First-principles data

the reaction CH3C(O)2CHC(CH2)O* + O* → CH3C(O)2CHC(CH)O* + OH* on Ru(10-15)
functional: optB88-vdW//rev-vdW-DF2
remark: the same calculation in rev-vdW-DF2 missed its lab check
activation energy relative to the separately adsorbed reactants: 1.91 eV

elementary step *AlH3Cl + *MoO2Cl → *MoHO2Cl + *AlH2Cl on the Mo(110) surface
functional: r2SCAN+rVV10//rev-vdW-DF2
remark: the same calculation in rev-vdW-DF2 missed its lab check; a bond is so stretched that an adsorbate may be little more than its pieces; the barrier may be far too high, as the path may not begin at the reactant's lowest pose; the path may not begin at the reactant's pose; only an estimate, as no saddle converged
activation energy relative to the separately adsorbed reactants: 1.15 eV